When gaseous EtCp (name: ethylcyclopentadienyl radical) is calculated with ωB97X-D3(BJ), the net Hirshfeld charge on the CH3 fragment is 0.02 e, the net Hirshfeld charge on the CH2 fragment is 0.04 e, the Hirshfeld charge on the C atom not bonded to H is 0.03 e, the least positive Hirshfeld (stockholder) charge carried by any one CH group is -0.06 e, the highest sum of Hirshfeld atomic charges within one CH group is 0.03 e and the Hirshfeld spin population on the CH3 group is 0.00.
When the reaction N(g) → N(surface) on initially clean Cu(110) after adsorption of 16.7 N atoms per nm² (0.72 nm² cell) is calculated with rev-vdW-DF2//r²SCAN+rVV10 (remark: r2SCAN+rVV10 missed its lab check; a rebuilt layer, which a real surface needn't reach; the slab may be too thin), the coverage-averaged reaction energy, 0 → this coverage is -4.26 eV.
We ran r2SCAN on In on Hf's site in monoclinic HfO2 in P21/c and found that its number of unpaired electrons in the +1 charge state is 0.0, its number of unpaired electrons in the 0 charge state is 1 and its number of unpaired electrons in the -1 charge state is 0.0.
We ran PBE0-D3(BJ)//ωB97X-D3(BJ) on the gas-phase dissociative electron attachment e⁻ + InCl2(OPh) → InCl(OPh)⁻ + Cl (remark: not checked against measurements) and found that its thermochemical onset at 0 K is 0.26 eV.
When the reaction Si3H8 → SiH(SiH3)2* + H* (opening one of the surface's Si-O bonds) on SiO2 (amorphous, dried, strained exposed Si, 1.4 free OH/nm²) (1.45 nm² cell, gas at 10 Pa) is calculated with transition-state theory on HSE06-D3(BJ)//r²SCAN+rVV10 (remark: r2SCAN+rVV10 missed its lab check on sticking probabilities; one patch of a glass that a learned potential made; the product can fall back, so it assumes a further step that takes 1 s; the slab has a lower form), the log10 of net reaction events per site per second at 150 °C, disregarding competing reactions is 0.4, the log10 of net reaction events per site per second at 250 °C, disregarding competing reactions is 0.1, the log10 of net reaction events per site per second at 350 °C, disregarding competing reactions is -0.2 and the log10 of net reaction events per site per second at 450 °C, disregarding competing reactions is -1.0.
We ran r²SCAN+rVV10 on Pca2₁ Hf0.5Zr0.5O2 with 12.5% Al on cation sites, compensated by vacancies on 3.12% of O sites ((111) film at 0% biaxial strain, one quasi-random Hf14Zr14Al4O62 cell) (remark: not checked against measurements; the polar phase is strongly distorted; a more distorted form of the stress-free polar phase is lower) and found that its orientationally averaged ε∞ is 4.68.
We ran rev-vdW-DF2 with spin-orbit coupling on a 5-layer stack of MoS2 in AbA CaC BcB CaC AbA stacking (sites lettered from the bottom, anions in capitals) (remark: not checked against measurements) and found that its valence band edge Ev at the zone centre relative to the vacuum above the top surface is -5.596 eV, its layer-projected weight of the valence band maximum (VBM) on layer 1 from the bottom is 8 %, its layer-projected weight of the valence band maximum (VBM) on layer 2 from the bottom is 27 %, its layer-projected weight of the valence band maximum (VBM) on layer 3 from the bottom is 30 %, its layer-projected weight of the valence band maximum (VBM) on layer 4 from the bottom is 27 % and its layer-projected weight of the valence band maximum (VBM) on layer 5 from the bottom is 8 %.
We ran r2SCAN on θ-CuAl2 in I4/mcm (remark: not checked against measurements) and found that its Cu s-state weight in the summed PDOS at EF is 4 %, its Cu-p fraction of the projected DOS at the Fermi energy is 4 %, its Cu d contribution to the projected density of states at the Fermi level is 11 %, its Al s-state weight in the summed PDOS at EF is 23 %, its Al-p fraction of the projected DOS at the Fermi energy is 56 % and its Al d contribution to the projected density of states at the Fermi level is 2 %.
When the fcc Al(111) / L12 Al3Sc(111) junction (listed from the bottom up, matched at 4:1 surface cells, strained by up to 1.2%, close-packed rows parallel) is calculated with PBEsol + Landauer transport (remark: the same calculation in r2SCAN missed its lab check on sharp joins of pure metals; an idealized interface), the area-specific resistance is 0.854 fΩ m², the average probability that an electron coming from the lower Al is reflected is 66.9 %, the mean backscattering probability for electrons from the upper Al3Sc is 14.0 % and the areal Landauer conductance is 0.4734 ×10¹⁵ S/m².
When the Sb + Hf system (two neutral atoms in free space) (lowest electronic state found, relative to the separate atoms) is calculated with scalar-relativistic LDA (remark: not checked against measurements), the E_int at R = 0.4 Å is 8080.8 eV, the E_int at R = 0.45 Å is 5556.7 eV, the E_int at R = 0.5 Å is 3937.1 eV, the E_int at R = 0.6 Å is 2132.3 eV, the E_int at R = 0.7 Å is 1217.0 eV and the E_int at R = 0.8 Å is 714.6 eV.
We ran r²SCAN + T-matrix and Boltzmann transport on Cu on Ga's site in wurtzite GaN in P63mc (charge -1, 1 unpaired electron, no free-carrier scattering, averaged over directions) (remark: this method missed its lab check on dopants that give free carriers; the defect's scattering is probably a little low; leaves out scattering by the defect's spin or reorientation) and found that its critical defect density nc for a 10% loss of lattice thermal conductivity (LTC) at 300 K is 1.9e+18 per cm³ and its critical defect density nc for a 50% loss of lattice thermal conductivity (LTC) at 300 K is 3.2e+19 per cm³.
When a surface N atom (bonded to 5 Ti, and to Al of the adsorbate; 0.2 Å above the adsorbate-free surface's top heavy atom) beside intact adsorbed AlCl3 on clean TiN(100) surface (coverage 0.86 per nm²) is calculated with r²SCAN on r²SCAN+rVV10 geometries, the ground-state QTAIM charge of N is -2.05 e and the final-state Bader charge of N, including the core-hole charge is -1.65 e.